Calculated properties

am-In2O3, O atom (neighbours In at 2.07 Å (which has 5 O), In at 2.15 Å (5 O), In at 2.21 Å (6 O), In at 2.30 Å (6 O)), defect-free, quenched sample 5, 1 eV broadening, energy scale calibrated to ZnO's measured peak by LAK with a full core hole on r²SCAN geometries (remark: not checked against measurements; a learned potential made the glass) -> oxygen K-edge photoabsorption cross section at peak 1 of 3 0.92 Mb, cross section at the 2nd of 3 maxima in the O K-edge NEXAFS 0.59 Mb, maximum cross-section of the 3rd of 3 peaks in the O K-edge absorption spectrum 0.63 Mb
bare AlN(10-10), N atom (in H3N2; bonded to 2 H and N, and to Al of the surface; donating an H bond to N) of the adsorbed product of the step N2H4 → NHNH2* + H* (N2H4 dissociates at a bond to H), coverage 1.08 per nm² by HSE06 ΔSCF on r²SCAN+rVV10 geometries (remark: its lab check passed, but had no case like this; the product may have lower forms) -> N 1s binding energy (referenced to the vacuum level of the adsorbate-free surface, calibrated to one measured line) 405.75 eV, ΔBE(N 1s) vs. the substrate peak 4.63 eV
oxygen interstitial defect in a-In-Ga-O, In/Ga = 1/1, at a site where it rests at charge 0 as a peroxide ion, with O bonded to Ga at 2.00 Å, In at 2.16 Å, and O bonded to In at 2.22 Å, In at 2.34 Å, In at 2.53 Å by r2SCAN meta-GGA (remark: a learned potential made the glass; not checked against measurements, and a related check on crystals missed; a single hole may be bound too weakly; one site in one model; includes a lasting rearrangement of the glass) -> correlation energy U -0.83 eV
wurtzite GaN, Mn incorporated on the Ga sublattice (Mn_Ga), charge +2, 2 unpaired electrons by GGA-PBEsol (remark: from a small supercell, whose images affect the defect strongly) -> d_Mn–N (4 nearest N) 1.81 Å, force constant k of the Mn–N stretch (4 nearest N atoms) 11.6 eV/Å²
non-crystalline SiO2 bearing 4.1 surface OH groups per nm², reaction (O)2ZrCl2* + H2O → (O)2ZrCl(OH)* + HCl (co-reactant's ligand exchange; following O-H* + ZrCl4 → O-ZrCl3* + HCl and then O-H* + O-ZrCl3* → (O)2ZrCl2* + HCl; the grafted Zr is bonded to two O and one OH of the surface), 1.45 nm² cell by transition-state theory on HSE06-D3(BJ)//r²SCAN+rVV10 with a CCSD(T) cluster correction (remark: r2SCAN+rVV10 missed its lab check on barriers; one patch of a glass that a learned potential made; the products lie above the transition state) -> log10 of the pseudo-first-order rate constant (s⁻¹) for reaction of a free site with the gas at 1 Torr and 200 °C 2.0, log10 of the pseudo-first-order rate constant (s⁻¹) for reaction of a free site with the gas at 1 Torr and 300 °C 1.9, log10 of the pseudo-first-order rate constant (s⁻¹) for reaction of a free site with the gas at 1 Torr and 400 °C 1.9, log10(k/s⁻¹) from the adsorbed state at 100 °C -0.6, log10(k/s⁻¹) from the adsorbed state at 200 °C 2.0, log10(k/s⁻¹) from the adsorbed state at 300 °C 3.7
clean W(110) surface, band of the bend of CH bonded to two C and two W (mixed with the C-C stretch of CH bonded to two C and W; one mode per cell) at the reacting site after the step aniline → NHPh* + H* (aniline dissociates at a bond to H), 1.1 nm² cell by r²SCAN+rVV10 (remark: not checked against measurements; the product may have lower forms) -> infrared intensity I⊥ (per cell, field perpendicular to the surface plane) 6.3 km/mol
SiH2I2/CoSi(100) adsorption system (Co/Si-terminated, 20.5 Co/nm² preadsorbed), 1.17 nm² cell by optB88-vdW//rev-vdW-DF2 (remark: the same calculation in rev-vdW-DF2 missed its lab check on clean surfaces; an adsorbed state may be short-lived; it may split as it lands; an adsorbate has partly split; it binds differently on the clean surface) -> adsorption energy penalty vs. the clean surface (positive = weaker binding) 0.93 eV
amorphous gallium-zinc oxide (2:1 Ga:Zn), Ga atom (bonded to 4 O at 1.82 to 1.90 Å) (the 4th highest in coupling of 4 such), defect-free, quenched sample 7 by r²SCAN with semicore states (remark: such values missed their lab check; a learned potential made the glass; the sign means little, as η is near 1) -> ⁷¹Ga quadrupolar coupling constant C_Q -11.6 MHz
the gas-phase abstraction Ru(Me-amd)2(CO)2 + OH → Ru(CH3NC(CH2)NCH3)(Me-amd)(CO)2 + H2O, Me-amd: N,N'-dimethylacetamidinate by PBE0-D3(BJ)//ωB97X-D3(BJ) (remark: the same calculation in ωB97M-V missed its lab check on activation energies) -> enthalpy barrier at 298 K with respect to the free reactants on the doublet potential energy surface -18.2 kJ/mol
amorphous oxide with a metal composition of In:Ga:Zn = 5:1:6, In atom (bonded to 6 O; 3.74 Å from the defect) at an O vacancy (charge +2; the missing O was bonded to 1 In and 3 Zn; nearest metals Zn at 2.2 Å, In at 2.3 Å, Zn at 2.3 Å, Zn at 2.9 Å and Zn at 3.7 Å) by r2SCAN meta-GGA (remark: not checked against measurements; a learned potential made the glass; includes a lasting rearrangement of the glass; without the cell's charged background, about 0.2 eV higher per unit of positive charge; with the core hole its sign may differ) -> In 1s binding energy shift in the initial-state approximation, relative to the In mean in the pristine film 0.31 eV, change in the atom's initial-state In 1s binding energy on introducing the defect 0.15 eV
amorphous indium-zinc oxide (1:5 In:Zn), O atom (bonded to 4 Zn; 3.09 Å from the defect) at an O vacancy with one H 3.5 Å away (charge -1; as H on metal; the missing O was bonded to 1 In and 3 Zn; the metals nearest to the vacant site are In at 1.6 Å, Zn at 1.9 Å, Zn at 2.6 Å, Zn at 2.6 Å and Zn at 3.0 Å) by r2SCAN meta-GGA (remark: not checked against measurements; a learned potential made the glass; metals trap two of the electrons, and in HSE06 such forms are almost never as stable as charge +1; includes a lasting rearrangement of the glass; without the cell's charged background, about 0.2 eV higher per unit of positive charge; with the core hole its sign may differ) -> O 1s binding energy shift in the initial-state approximation, relative to the O mean in the pristine film 0.16 eV, change in the atom's initial-state O 1s binding energy on introducing the defect 0.00 eV
zinc-blende GaAs (F-43m), Cr on Ga's site, charge 0, spin 3/2, about C3v symmetry, nucleus: Ga with 4 As at 2.44 to 2.45 Å, 4.1 Å from the atom with the most spin, mean of 3 alike by DD-PBE0 on HSE06 geometries (remark: the isotropic part lacks core polarization) -> ⁶⁹Ga isotropic hyperfine coupling 48.3 MHz, axial hyperfine coupling constant b of ⁶⁹Ga (with A∥ = a + 2b) 1.54 MHz
3C-SiC (F-43m), B-B pair (B_Si–B_Si), 3C polytype, charge -1, spin 1/2, about Cs symmetry, nucleus: Si with 4 C at 1.87 to 1.90 Å, 1.87 Å from the atom with the most spin, mean of 2 alike by r²SCAN on HSE06 geometries (remark: the isotropic part lacks core polarization) -> ²⁹Si isotropic hyperfine coupling constant 27.4 MHz, A_dip(²⁹Si) (A∥ = A_iso + 2A_dip) 0.88 MHz
Al(CH3CH(CH2)CH3)3 adsorbed on Al/Ni-terminated NiAl(110) precovered with 3.0 (EtCp) per nm², 1.64 nm² cell by rev-vdW-DF2 (remark: this method missed its lab check on clean surfaces; an adsorbed state may be short-lived; it binds differently on the clean surface) -> adsorption energy penalty vs. the clean surface (positive = weaker binding) 0.38 eV
bare Cu(110) surface, ordered monolayer of the phosphonic acid C12H27O3P (R-PO(OH)2 → RPO3H* + ½ H2, R = dodecyl), 4.46 molecules per nm², 2 per cell by BEEF-vdW on rev-vdW-DF2 geometries (remark: this kind of calculation missed its lab check; such changes were mostly too negative; a thicker slab binds a little more weakly) -> work-function modification Δϕ due to the coating -0.32 eV
h-BN (P6_3/mmc), C-Al pair (C_B–Al_B), at the measured lattice, charge +1, atom: Al with 4 N at 1.74 to 2.04 Å, part of the defect by PBEsol ΔSCF on r²SCAN geometries (remark: such values missed their lab check, which had only other elements) -> Al 2p XPS chemical shift vs. Al on the B site (q = 0) 1.25 eV
bare GaP(110), etch step *Ga + *PH2 + HCl(g) → *Ga-Cl + PH3(g) (HCl turning PH2 into PH3; once the site has reacted with 2 HCl), 1.25 nm² cell by rev-vdW-DF2//r²SCAN+rVV10 (remark: not checked against measurements; a better way to the gas may need less; a lower path may exist; the saddle may be that of another motion) -> overall barrier including desorption (largest rise from any state to a later one) 0.88 eV
*Mo(N(CH3)2)4 → *Mo(CH3NCH2)(N(CH3)2)3 + *H over Al/Mo(110) (Al precoverage 14.3 atoms/nm²), 1.75 nm² cell by rev-vdW-DF2 (remark: this method missed its lab check on clean surfaces' barriers; the barrier may be too high, as the path starts above the reactants' lowest state) -> activation energy from the adsorbed reactant 0.89 eV, transition-state energy relative to the gas-phase reactant -0.13 eV
H atom transfer from adsorbed AlH3Cl to the Al-terminated Ni2Al3(10-11) surface, leaving AlH2Cl* by rev-vdW-DF2 (remark: this method puts whole depositions too far uphill) -> ΔEr (each adsorbed species calculated separately) -0.08 eV
TiN (Fm-3m), V migration by the interstitial mechanism by PBEsol on r²SCAN geometries (remark: not checked against measurements) -> migration barrier in all three dimensions 0.32 eV, dissolution energy of V at the rate-limiting saddle point (reference: bulk vanadium) 8.26 eV
hydrolytic cleavage of the germanium–silicon bond of the SiGe model compound GeH(SiH3)(OH)-SiH3 facilitated by aqueous H3PO4, 3 further explicit waters, etchant at 1 mol/L, direct path with no adduct by PBE0-D3(BJ)/SMD//B3LYP-D4 (remark: this method missed its lab check; the change with temperature is unreliable; ωB97M-V's barriers for Ge and SiGe are far above those from measured etch rates) -> log10 of the per-bond transition state theory rate in s⁻¹ at 80 °C in 1 M etchant -12.7, log10 of the per-bond transition state theory rate in s⁻¹ at 160 °C in 1 M etchant -9.8
reaction Ti(CH3)CpCl2* → TiCpCl2* + CH3* on Al-terminated Al3Ti(110) by harmonic transition-state theory on r²SCAN+rVV10//rev-vdW-DF2 (remark: the same calculation in rev-vdW-DF2 missed its lab check on barriers; may include the slab's own magnetism) -> log10 of the forward rate constant in s⁻¹ at 200 °C 8.2, log10 of the forward rate constant in s⁻¹ at 300 °C 9.3, log10 of the forward rate constant in s⁻¹ at 400 °C 10.0, log10 of the site-normalized backward rate constant in s⁻¹ at unit coverages, 300 °C 1.0
HfSiO4 (I4_1/amd), vanadium incorporated on the Hf sublattice, charge -2, spin 3/2, about C2v symmetry, nucleus: Si with 4 O at 1.61 to 1.63 Å, 2.73 Å from the atom with the most spin by HSE06 hybrid DFT -> ∫(ρ↑ − ρ↓) dV over the atom's Voronoi cell 0.001 electrons, integrated p spin density inside the atomic PAW sphere -0.001 electrons
the reaction BH2OC(CF3)(CHC(CF3)(O))* → hfac* + BH2* on Rh(211), hfac: hexafluoroacetylacetonate by harmonic transition-state theory on r²SCAN+rVV10//rev-vdW-DF2 (remark: the same calculation in rev-vdW-DF2 missed its lab check on barriers; a lower, chelated state may have been missed; the slab's lower magnetic state isn't used) -> log10 of the forward rate constant in s⁻¹ at 200 °C -1.4, log10 of the forward rate constant in s⁻¹ at 300 °C 1.1, log10 of the forward rate constant in s⁻¹ at 400 °C 2.9